When V_O near the SiO$_{2}$/polar-face 4H-SiC interface (model 3) (0.6 Å into the amorphous SiO2 from interface 2, the C face, (000-1), of 4H-SiC against SiO2, at a site bonded to 1 C + 1 Si) is calculated with HSE (remark: one site in one model; one charge is only metastable; not converged with the cell's size; this method missed its lab check), the vertical level above valence band of 4H-SiC (charge +2 to +1) is 0.10 eV, the relaxation energy after the vertical transition (charge +2 to +1) is 0.40 eV and the mass-weighted displacement ΔQ between the charge states (+2/+1) is 1.0 amu^½ Å.